{"formula": "reaction Ir(hfac)(CO)2* → Ir(CO)2* + hfac* on Ir(111) precovered with 4.3 C2H5 per nm²", "case": "1.61 nm² cell, hfac: hexafluoroacetylacetonate", "xc": "r2SCAN+rVV10//rev-vdW-DF2", "remark": "the same calculation in rev-vdW-DF2 missed its lab check on clean surfaces' barriers; the barrier may be too high, as the path starts above the reactants' lowest state", "activation barrier relative to the adsorbed reactant [eV]": 1.92}
{"formula": "reaction Rh(hfac)(CO)2* → Rh(CO)2* + hfac* on Rh(111) precovered with 2.5 CH3 per nm²", "case": "1.57 nm² cell, hfac: hexafluoroacetylacetonate", "xc": "r2SCAN+rVV10//rev-vdW-DF2", "remark": "the same calculation in rev-vdW-DF2 missed its lab check on clean surfaces' barriers; the barrier may be too high, as the path starts above the reactants' lowest state; the search may have missed a lower arrangement of the layer; the slab's lower magnetic state isn't used", "activation barrier relative to the adsorbed reactant [eV]": 1.12, "saddle-point energy with respect to the gaseous reactant [eV]": -3.15, "change in apparent activation energy relative to the clean surface, both measured from the gas phase [eV]": 0.22}
{"formula": "the reaction NH3* → NH2* + H* on Mo(321) precovered with 2.4 (Cp) per nm²", "case": "1.67 nm² cell", "xc": "rev-vdW-DF2", "remark": "this method missed its lab check on clean surfaces' barriers; the layer has a lower arrangement that the search missed", "activation barrier relative to the adsorbed reactant [eV]": 0.68}
{"formula": "elementary step Ru(acac)2(CO)₂(ads) → Ru(acac)(CO)₂(ads) + acac(ads) on H-precovered Ru(0001) (5.0 H/nm²)", "case": "1.59 nm² cell, acac: acetylacetonate", "xc": "RPBE//rev-vdW-DF2", "remark": "the search may have missed a lower arrangement of the layer; DFT didn't follow the whole path; the reactant is unbound in this method, so this means little", "activation barrier relative to the adsorbed reactant [eV]": 0.84}